Computed values

When orthorhombic chromium(VI) oxide [#63] is calculated with r2SCAN+rVV10, the static dielectric constant ε0 is 7.4. We ran G0W0@r2SCAN (with r2SCAN's spin-orbit coupling added) on monoclinic Au2(SO4)3 [#9] and found that its calculated minimum direct band gap (G0W0+SOC) is 3.73 eV and its calculated Eg,dir − Eg (G0W0+SOC) is 0.00 eV. When cubic Sc3SnB [#221] is calculated with r2SCAN meta-GGA, the intrinsic resistivity at 300 K is 55.7 μΩ cm. When tetragonal LiBaVO4 [#82] is calculated with r2SCAN meta-GGA, the average volume per atom is 15.5 Å3/atom. When SnS (orthorhombic, Pnma) is measured, the hole mass is 0.95 m_e (density-of-states). When monoclinic tin(II) sulfide [#11] is calculated with r2SCAN meta-GGA, the maximum eigenvalue of the hole effective-mass tensor is 1.39 m₀, the vertical energy spacing from the valence band edge to the next band below is 0.96 eV, the closest approach in energy of the next band to the lowest conduction band in the vicinity of the CBM is 0.16 eV, the smallest energy separation to the next band among states near the valence band maximum is 0.41 eV, the in-plane m*h,min (r²SCAN) is 0.10 m₀ and the in-plane hole mass anisotropy m*_max/m*_min at the r²SCAN level is 13.5. When tetragonal ZnInGaSe4 [#82] is calculated with r2SCAN meta-GGA, the magnetic moment is 0.00 μ_B/atom. When orthorhombic Sc3P [#62] is calculated with a learned potential, quasi-harmonic to first order, on a structure that the potential relaxed and DFT didn't, the αc (300 K, MLIP) is 7.5 ppm/K. When β-lead monoxide is calculated with r2SCAN+rVV10, the wavenumber of the lowest optical phonon at the Γ point is 57 1/cm and the highest Γ-point phonon frequency including LO–TO splitting is 534 1/cm.